crystal	symmetry	system	functional	remark	result
isolated system of one neutral zirconium atom and one neutral lead atom	-	lowest electronic state found, the interaction energy over the bare nuclei's repulsion	scalar-relativistic r2SCAN	not checked against measurements; r2SCAN's free Zr atom has a configuration that isn't the lowest in CCSD(T); lacks spin-orbit coupling, which matters here	Coulomb screening function at an internuclear distance of 1.8 Å 0.000425; Coulomb screening function at an internuclear distance of 2 Å 0.000170; Coulomb screening function at an internuclear distance of 2.2 Å 2.39e-05; Coulomb screening function at an internuclear distance of 2.4 Å -5.4e-05; Coulomb screening function at an internuclear distance of 2.6 Å -0.000101
reaction Ti(N(CH3)2)4* → Ti(N(CH3)2)3* + N(CH3)2* on Si-terminated C54-TiSi2(111) precovered with 8.8 Si per nm²	-	1.82 nm² cell	RPBE//rev-vdW-DF2	the barrier may be far too high, as the path may not begin at the reactant's lowest pose; the search may have missed a lower arrangement of the layer; DFT didn't follow the whole path	apparent activation energy relative to the gas-phase reactant 0.90 eV
the transition state of the gas-phase abstraction ScCl3 + CH3 → ScCl2 + CH3Cl	-	doublet path	ωB97X-D3(BJ)	-	d(Sc–Cl) of the breaking bond 2.33 Å; Mayer bond index of the breaking Sc···Cl bond 0.88; C···Cl separation in the nascent bond 2.11 Å; Mayer bond order of the developing carbon–chlorine bond 0.49
the fifth transition state in the aqueous cleavage of the Si-N bond of SiF3-NHSiH3 (a cluster model of silicon nitride) by water (helped by H3PO4)	-	3 further explicit waters, etchant at 1 mol/L, associative path; at this point: Si-O breaks	ωB97M-V/SMD//B3LYP-D4	-	WBI(Si–N_leaving) 0.52; IAO charge on the central Si atom 1.98 e; q_IAO(leaving N) -0.94 e
inward diffusion of O at the Al-terminated γ-TiAl(110) surface	-	indices of the four-atom cell, 1.5 O atoms/nm², from its most stable site up to 2.15 Å deep to that 2.15 to 5 Å deep	RPBE + harmonic transition-state theory on rescaled rev-vdW-DF2 geometries and vibrations	not checked against measurements	common logarithm of the first-order rate constant (s⁻¹) at 200 °C -1.2; common logarithm of the first-order rate constant (s⁻¹) at 300 °C 1.3; common logarithm of the first-order rate constant (s⁻¹) at 400 °C 3.0
gaseous Al(iPr)Cl2	-	name: dichloro(isopropyl)aluminium	ωB97M-V//ωB97X-D3(BJ)	-	vertical ionisation energy (VIE) 10.02 eV; adiabatic ionisation energy 9.00 eV
Ga-doped Si₃Ge (P-4m2, 1.5×10²¹ cm⁻³, 4.17% of Si sites substituted)	-	ordered alloy, periodic array of neutral dopants, site beside 2 Si and 2 Ge, at the undoped r2SCAN lattice, site symmetry mm2	r2SCAN	the same calculation in HSE06 missed its lab check; another form is close in energy, and other methods may prefer it	relative SOC shift of the hole optical mass in the pristine crystal under equivalent rigid-band hole doping 2 %
hafnium-doped In₂O₃ (Ia-3) with [Hf_In] = 1.9×10²¹ cm⁻³ (6.25% of that sublattice)	-	periodic array of neutral dopants, site beside 6 O, at the undoped r2SCAN lattice, site symmetry 2, no spin-orbit coupling	r2SCAN	not checked against measurements; another form is close in energy, and other methods may prefer it	shift of the lowest VBM sublevel (doped − undoped) -0.148 eV; VBM spectral weight (lowest split component) 33 %; doping-induced shift of the second-lowest sublevel of the split valence band edge -0.065 eV; spectral weight w of the second-lowest-lying state split from the VB edge 56 %
Si₂H₆ on Ir(111) in the presence of preadsorbed acac (1.9 ligands/nm²)	-	1.61 nm² cell, acac: acetylacetonate	rev-vdW-DF2	this method missed its lab check on clean surfaces; an adsorbed state may be short-lived; only a state on top of the layer, and a chemisorbed one may have been missed; it may split as it lands	adsorption energy E_ads (negative = bound) -0.25 eV
the reaction H2* → 2 H* on Ru(0001) precovered with 1.3 (Cp) per nm²	-	1.59 nm² cell	r2SCAN+rVV10//rev-vdW-DF2	not checked against measurements	reaction energy relative to isolated adsorbed species, without coadsorbate interactions -0.76 eV
W(110) with its terrace covered by 3.5 I per nm²	-	etch step *WI + *I → WI2(g) (the W is an adatom, and takes I from the terrace), 1.13 nm² cell	r2SCAN+rVV10	another form of the site takes a further ligand with no barrier	ZPVE correction to the reaction barrier -0.01 eV
vacant O site near the boundary between non-crystalline Al₂O₃ and non-crystalline InGaZn₄O₇	-	1.0 Å into the amorphous InGaZn4O7 from interface 1	HSE06	one site in one model; shallow levels aren't counted; a lower structure may be missing	most stable charge state over the full EF range of the a-InGaZn₄O₇ bandgap 2 e
SiBr₄* dissociation to SiBr₃* + Br* at the (321) surface of molybdenum	-	-	harmonic transition-state theory on RPBE//rev-vdW-DF2	it probably has a faster way to split; no saddle, as the path falls straight to the products; a reactant or product has no intact minimum	log10 kb (s⁻¹ per site, unit coverages) at 300 °C 1.8
the gas-phase dissociation AlF(OH)2⁺ → Al(OH)2 + F⁺	-	-	ωB97M-V//ωB97X-D3(BJ)	not checked against measurements	ΔE_diss(0 K) 12.80 eV
isolated system of one neutral indium atom and one neutral barium atom	-	lowest electronic state found, relative to the separate atoms	scalar-relativistic MP2	not checked against measurements	potential energy of interaction with the atoms 1 Å apart 308.3 eV; potential energy of interaction with the atoms 1.1 Å apart 200.6 eV; potential energy of interaction with the atoms 1.2 Å apart 134.2 eV; potential energy of interaction with the atoms 1.3 Å apart 91.95 eV; potential energy of interaction with the atoms 1.4 Å apart 64.15 eV; potential energy of interaction with the atoms 1.5 Å apart 45.26 eV
gas-phase ligand exchange Ti(N(CH3)2)3Cp + AlH3 → TiH(N(CH3)2)2Cp + AlH2(N(CH3)2)	-	-	PW6B95-D3(BJ)//ωB97X-D3(BJ)	not checked against measurements	ΔH of reaction at 298 K -25.0 kJ mol⁻¹
O-site F in amorphous In-Zn mixed oxide ([In]:[Zn] = 1:3)	-	charge +1, as a fluoride ion, with F bonded to In at 2.16 Å, Zn at 2.17 Å, Zn at 2.20 Å, Zn at 2.24 Å	r2SCAN	a learned potential made the glass	highest harmonic wavenumber of the defect with the host atoms frozen 394 cm^-1; net Bader charge of that fluorine atom -0.80 e
amorphous-phase SiO₂, θ(F) = 4.1 nm⁻²	-	etch step (*O)2SiF2 + Cl(g) → (*O)SiClF2 + *O• (Cl• breaking the Si-O back bond, from the Si side; once the site has reacted with 1 HF), at a site where one Si atom starts bonded to F at 1.56, F at 1.57, O at 1.60, O at 1.60 Å, 1.45 nm² cell	transition-state theory on HSE06-D3(BJ)//r2SCAN+rVV10	this method missed its lab check on barriers; one patch of a glass that a learned potential made; one site of one small amorphous model; semilocal DFT tends to lower or remove radicals' barriers; the surface is metastable, as it has a lower form; without the halogen atom's spin-orbit coupling	log10 of the reaction rate per free site (s⁻¹) from the gas at 1 Torr and 25 °C -15.0; log10 of the reaction rate per free site (s⁻¹) from the gas at 1 Torr and 250 °C -7.0; log10 of the reaction rate per free site (s⁻¹) from the gas at 1 Torr and 600 °C -2.7
the gas-phase dissociative ionization e⁻ + CoF(CO)2 → CoF(CO) + CO⁺ + 2 e⁻	-	-	PBE0-D3(BJ)//ωB97X-D3(BJ)	not checked against measurements	Eth (thermochemical, 0 K) 14.90 eV
gas-phase dissociation AlH2(nBu) → AlH(nBu) + H	-	-	PBE0-D3(BJ)//ωB97X-D3(BJ)	not checked against measurements	BDE(0 K) 3.40 eV
2H-tungsten disulfide	P6₃/mmc, no. 194	Siᵢ center	r2SCAN+rVV10	the spin is unsure; a lower state may be missing; this charge state isn't settled	Si site-projected magnetic moment inside the PAW augmentation sphere, defect charge +1 0.11 μB
surface reaction SiH(ads) → H(ads) + Si(ads) on Si-terminated t-MoSi₂(112), t = tetragonal	-	-	harmonic transition-state theory on optB88-vdW//rev-vdW-DF2	the same calculation in rev-vdW-DF2 missed its lab check on barriers; the saddle is mainly another motion than the bond's breaking	log10 kb (s⁻¹ per site, unit coverages) at 300 °C 5.5
InF₃(011̄2) slab	-	ligand transfer F* + Hacac → acac* + HF, which hands acac to a top In atom (originally bonded to 6 F), 1.17 nm² cell	r2SCAN+rVV10	-	r(O-In) at the TS, bond formed 2.14 Å; r(H-F) at the TS, bond formed 0.97 Å; interatomic H-O distance in the activated complex (bond cleaved by the reaction) 1.95 Å; F–In distance at the saddle point, shorter of two bonds broken by the reaction 2.21 Å; F-In interatomic distance at the saddle point, longer of two bonds the reaction breaks 3.84 Å; lower bound on the magnitude of the transition-state imaginary frequency 534 cm^-1
Pt	Fm-3m	cleavage through a sheet of Ru on Pt sites in the (111) plane, 3.72 Ru per nm² or 1 per 4 primitive cells of the plane, neutral cell, cut between atomic planes 2.27 Å apart	r2SCAN	not checked against measurements; a lower, probably false magnetic state was set aside	change in rigid work of separation per Ru atom relative to the pure crystal 0.62 eV; σ_max of the rigid traction–separation curve 30.1 GPa; peak traction change Δσ_max/σ_max,0 relative to the pure crystal 10.2 %